Zr substituting for W in W2MoSi6 [Fmmm] (1 in 6) was studied in LDA, where its density of states within about 0.4 eV of the Fermi energy equals 0.213 states/eV per atom.
Ga substituting for Si (next to 4 Ge) in SnGe7Si2 [R3m] (25% Ga) was studied in LDA, where its density of states within about 0.4 eV of the Fermi energy equals 0.123 states/eV per atom.
Within PW91, AlB2-type YB2 [P6/mmm] is found to have a density of states within about 0.4 eV of the Fermi energy of 0.335 states/eV per atom.
A neutral iridium-on-lanthanum antisite in LaIrSi3 [I4mm, no. 107] (supercell of 25 atoms) was studied in rSCAN, where its density of states within about 0.4 eV of the Fermi energy equals 0.294 states/eV per atom.
Within PBE, Co4NiCu [Cm, no. 8] is found to have a density of states within about 0.4 eV of the Fermi energy of 1.014 states/eV per atom, a spin polarisation of the electronic states near the Fermi level of -65.72 %, a largest on-site spin moment of 1.657 μ_B and a ΔH_mix relative to Co5Cu (Cm) and Ni5Cu (Cm) of -10.51 meV per atom.
Within revPBE, aluminum at the silicon position in α-ThSi2-type lanthanum disilicide (substituted fraction x = 1/20) is found to have a density of states within about 0.4 eV of the Fermi energy of 0.487 states/eV per atom.
Within optB88-vdW, a neutral aluminum-site vacancy in AgCuAl [P3m1, no. 156] (supercell of 27 atoms) (remark: doubtful: the k-mesh, or the interpolation on it, may be too coarse) is found to have a density of states within about 0.4 eV of the Fermi energy of 0.344 states/eV per atom.
Within LDA, Li2Fe2PAs [Cmm2, no. 35] (biaxially strained by +1% in the (110) plane) is found to have a density of states within about 0.4 eV of the Fermi energy of 0.537 states/eV per atom.
V2S2SeTe [P3m1, no. 156] was studied in LDA, where its density of states within about 0.4 eV of the Fermi energy equals 0.763 states/eV per atom, its spin polarisation of the electronic states near the Fermi level equals -11.01 % and its largest on-site spin moment equals 0.734 μ_B.
A neutral tungsten-site vacancy in zeta-Fe2N-type ditungsten carbide (supercell of 24 atoms) was studied in r2SCAN, where its density of states within about 0.4 eV of the Fermi energy equals 0.419 states/eV per atom.
Cadmium at the gallium position in Ge2SbGaTe5 [P3m1, no. 156] (substituted fraction x = 1/4) was studied in LDA, where its density of states within about 0.4 eV of the Fermi energy equals 0.340 states/eV per atom.
VNbO4 [Cmmm, no. 65] was studied in PBE+U, where its density of states within about 0.4 eV of the Fermi energy equals 0.312 states/eV per atom, its spin polarisation of the electronic states near the Fermi level equals 75.04 % and its largest on-site spin moment equals 1.690 μ_B.
Within PBEsol+SOC, selenium at the phosphorus position in ordered TaAs0.5P0.5 [Imm2, no. 44] (dopant: Se, 20%) (remark: doubtful: the average over energy may be far from the value at the Fermi level itself, and can even change the other way) is found to have a density of states within about 0.4 eV of the Fermi energy of 0.241 states/eV per atom.
Within AM05, a neutral zirconium-site vacancy in ordered Zr0.25Ti0.75N [Pm-3m, no. 221] (supercell of 32 atoms) is found to have a density of states within about 0.4 eV of the Fermi energy of 0.397 states/eV per atom.
Oxygen at the carbon position (next to 2 Hf and 4 Zr) in HfZr4C2N3 [Cm, no. 8] (substituted fraction x = 1/6) was studied in r2SCAN, where its density of states within about 0.4 eV of the Fermi energy equals 0.253 states/eV per atom.
Within LDA, selenium at the chlorine position in HfZrBr3Cl3 [P31m, no. 157] (dopant: Se, 16.7%) is found to have a density of states within about 0.4 eV of the Fermi energy of 0.153 states/eV per atom.
Bromine at the sulfur position (site 4 of 4) in MoVS4 [P-3m1, no. 164] (dopant: Br, 4.17%) was studied in r2SCAN+D3(BJ), where its density of states within about 0.4 eV of the Fermi energy equals 0.235 states/eV per atom, its spin polarisation of the electronic states near the Fermi level equals -24.44 %, its total spin moment m_s of the cell equals 5.073 μ_B and its largest on-site spin moment equals 0.832 μ_B.
A15 niobium-germanium was studied in PBE (remark: doubtful), where its density of states within about 0.4 eV of the Fermi energy equals 1.032 states/eV per atom.
Th4CdCu [I422, no. 97] was studied in r2SCAN, where its density of states within about 0.4 eV of the Fermi energy equals 1.109 states/eV per atom and its ΔH_mix relative to Th2Cu (I4/mcm) and Th2Cd (I4/mcm) equals 36.02 meV per atom.
BaCaLiMgZn2 [Pm] was studied in PBE, where its density of states within about 0.4 eV of the Fermi energy equals 0.663 states/eV per atom and its ΔH_mix relative to BaCaMg2Zn2 (Amm2) and BaCaLi2Zn2 (Amm2) equals -3.248 meV per atom.
ordered K4Sb0.5P2.5 [Amm2, no. 38] was studied in PBE+D3(BJ), where its density of states within about 0.4 eV of the Fermi energy equals 0.249 states/eV per atom and its ΔH_mix relative to K4Sb3 (Cmcm) and K4P3 (Cmcm) equals 27.38 meV per atom.
Within PBE, ordered W0.5Mo0.5N [Pmn21, no. 31] is found to have a density of states within about 0.4 eV of the Fermi energy of 0.362 states/eV per atom.
Within r2SCAN, CoPd2Ni [Pmm2, no. 25] is found to have a density of states within about 0.4 eV of the Fermi energy of 0.879 states/eV per atom, a spin polarisation of the electronic states near the Fermi level of -70.78 % and a largest on-site spin moment of 2.192 μ_B.
Within r2SCAN, sodium at the strontium position in Sr2HfRuO6 [I4/m, no. 87] (substituted fraction x = 1/6) is found to have a density of states within about 0.4 eV of the Fermi energy of 0.187 states/eV per atom, a spin polarisation of the electronic states near the Fermi level of -99.14 %, a total spin moment m_s of the cell of 7 μ_B and a largest on-site spin moment of 1.273 μ_B.
Tantalum at the hafnium position in HfNbS4 [P-3m1, no. 164] (substituted fraction x = 1/4) was studied in PBE+D3(BJ) (remark: doubtful), where its density of states within about 0.4 eV of the Fermi energy equals 0.409 states/eV per atom.
Platinum at the nickel position (8-fold site) in CaCu5-type lanthanum pentanickel (substituted fraction x = 1/30) was studied in r2SCAN, where its density of states within about 0.4 eV of the Fermi energy equals 0.805 states/eV per atom, its spin polarisation of the electronic states near the Fermi level equals -51.56 %, its total spin moment m_s of the cell equals 10.7 μ_B and its largest on-site spin moment equals 0.516 μ_B.
Within r2SCAN+SOC, potassium at the barium position in Ba3P [P-31m, no. 162] (substituted fraction x = 1/18) is found to have a density of states within about 0.4 eV of the Fermi energy of 0.989 states/eV per atom.
Within optB88-vdW, a neutral Se vacancy (next to 3 Ta) in TaSnSe4 [P-3m1] (24-atom cell) is found to have a density of states within about 0.4 eV of the Fermi energy of 0.287 states/eV per atom.
Platinum at the nickel position (site 1 of 3) in PdNi3Si4 [Pm, no. 6] (dopant: Pt, 8.33%) was studied in PBEsol, where its density of states within about 0.4 eV of the Fermi energy equals 0.295 states/eV per atom.
Within r2SCAN, a neutral O interstitial in SnGeSi [P3m1] (24-atom cell) (remark: doubtful) is found to have a density of states within about 0.4 eV of the Fermi energy of 0.039 states/eV per atom.
Within PBE, a neutral zirconium-site vacancy in Zr2N [P42/mnm, no. 136] (supercell of 24 atoms) (remark: doubtful: the average over energy may be far from the value at the Fermi level itself, and can even change the other way) is found to have a density of states within about 0.4 eV of the Fermi energy of 0.609 states/eV per atom.
Hf3Zr3C2N4 [Pm, no. 6] was studied in PBEsol, where its density of states within about 0.4 eV of the Fermi energy equals 0.268 states/eV per atom and its ΔH_mix relative to Hf3CN2 (P21/m) and Zr3CN2 (P21/m) equals 3.737 meV per atom.